Calculated properties

Formula & Space group & Case & Method & Remark & Result & lab value \\
\hline
NbVO5 & Pnma & - & r2SCAN+U & - & formation energy -2.66 eV per atom & - \\
Si2OS3 & P-31m & - & r2SCAN+rVV10 & - & elastic shear modulus 13 GPa; elastic modulus (E) 33 GPa & - \\
Ga2LiAsS2 & I-4m2, tetragonal & - & DFT-HSE06 & - & valence band complexity factor Nv*K* from HSE06 1.2; HSE06 hole effective mass along the lightest direction 0.49 m0; HSE06-calculated hole mass mh along the highest-mass direction 1.64 m0; smallest HSE06 direct gap between the top two valence bands near the band edge 0.12 eV; assured hole complexity factor calculated with the HSE06 hybrid functional 1.2; assured hole density-of-states effective mass (HSE06) 0.74 m0 & - \\
Ta4TlLi4Cs7O16 & P1, triclinic & - & r2SCANh, of the electrons alone, at long wavelengths & - & refraction index 1.699; optical anisotropy Δn 0.024 & - \\
Ca2SrGeS4 & Cm, monoclinic & - & DFT-HSE06 & - & theoretical band gap Eg 1.73 eV & - \\
OF2 & Imm2 & - & r2SCAN+rVV10 & - & formation energy -0.02 eV per atom & - \\
Sn3Te2Se & Pnma, orthorhombic & - & r2SCAN+rVV10 & - & formation energy -0.33 eV per atom & - \\
CdHgTe2 & P-4m2, tetragonal & - & r2SCAN+rVV10 & - & magnetization M 0.00 Bohr magnetons per atom & - \\
Pt3Ca2O8 & R-3m, rhombohedral & - & r2SCAN, quasi-harmonic to first order & - & r²SCAN orientation-averaged coefficient of linear thermal expansion at room temperature 4.9 ppm/K; r²SCAN mean coefficient of linear thermal expansion (CLTE) between 300 and 1000 K 6.2 ppm/K; Grüneisen γ (300 K, r²SCAN) 0.80; αV BT (300 K, r²SCAN) 1.85 MPa/K & - \\
cobalt digermanide(331) surface & Fm-3m, cubic & no spin & DFT-PBEsol & - & specific surface energy 1.25 J m⁻² & - \\
ferrous orthosilicate spinel & - & - & r2SCAN+U & - & K0 200 GPa & bulk modulus 196 GPa (spinel, K' fixed at 4) \\
Ni2TaB2(110) surface & I4/mmm, tetragonal & no spin & DFT-PBEsol & - & specific surface energy 3.20 J m⁻² & - \\
NbBO4 & I41/amd & gap: HSE06, wavelength: 400, thickness: 500 & an independent-particle absorption spectrum (r2SCAN, shifted to HSE06's gap) & - & theoretical absorption onset relative to the band gap 0.21 eV; optical constant n at 400 nm 2.39; Δn(400 nm) 0.053 & - \\
V4CaO11 & Cmcm, orthorhombic & - & DD-r2SCANH & - & theoretical band gap Eg 4.97 eV & - \\
Cu4ZnTa3O12 & R3 & temperature: 300 & Boltzmann equation in r2SCAN+U & without scattering by spins & r2SCAN+U direction-averaged lattice thermal conductivity κL at room temperature 2.57 W m⁻¹ K⁻¹; r2SCAN+U BTE phonon thermal conductivity κph in the direction of poorest heat conduction at room temperature 2.44 W m⁻¹ K⁻¹; ratio of maximum to minimum directional lattice thermal conductivity at room temperature from the Boltzmann transport equation with r2SCAN+U 1.15 & - \\
LaSbSiO6 & P6_322, hexagonal & - & DFT-HSE06 & - & theoretical minimum vertical gap between the valence and conduction bands 6.01 eV & - \\